First-principles data

GGA-PBE run on AlIn3Sb4 in P-43m, no. 215 finished: E_mix (ref. AlSb and InSb, both F-43m) = 8.242 meV atom⁻¹